First-principles data

* Sn₃Se₃S (space group Cmcm): r2SCAN+rVV10 unscreened plasma energy of free electrons 3.37 eV, least unscreened plasma energy over polarisations 2.79 eV, lowest plasmon 16.44 eV, sunlight absorbed by an opaque piece 54 %, daylight through a 10 nm film 27 %, width of hyperbolic range 0.00 eV